[PET-OMat-S+D3(BJ) (machine-learned potential)] AlB5N6 in P-62m, ε_[1-100] = -1.5%, uniaxial: energy relative to the unstrained cell = 4.447 meV/atom, uniaxial stress, positive in tension = -10.06 GPa
[AM05] ordered Mg0.5Zn0.5O in R3m, (10-10) biaxial strain, ε = -2.25%: energy relative to the unstrained cell = 6.971 meV/atom, mean in-plane stress, positive in tension = -4.019 GPa
[PET-OMat-S (machine-learned potential)] Cd3Mg4O7 in Imm2, uniaxially strained by +1% along [010], zero transverse strain: energy relative to the unstrained cell = 0.712 meV/atom, uniaxial stress, positive in tension = 1.622 GPa
[PET-MAD-S 1.6 (machine-learned potential)] CN3Ti8 in C222, (001) biaxial strain, ε = +2.4%: energy relative to the unstrained cell = 13.74 meV/atom, mean in-plane stress, positive in tension = 7.034 GPa
[PBE+D3(BJ)] CuAu-ordered In0.5Ga0.5Sb in P-4m2, (001) biaxial strain, ε = -1%: energy relative to the unstrained cell = 1.380 meV/atom, mean in-plane stress, positive in tension = -0.682 GPa
[EAM (force field)] TaTiW in Imma, uniaxially strained by -3.6% along [001], zero transverse strain: energy relative to the unstrained cell = 19.99 meV/atom, uniaxial stress, positive in tension = -9.974 GPa
[PBE+D3(BJ)] ordered Bi2S1.5Te1.5 in R3m, (001) biaxial strain, ε = +4.5%: energy relative to the unstrained cell = 26.91 meV/atom, mean in-plane stress, positive in tension = 3.154 GPa
[DFT-PBE] InGaAlP3 in P3m1, +1.5% shear strain between [0001] and [11-20]: energy relative to the unstrained cell = 0.575 meV/atom, shear stress = 0.542 GPa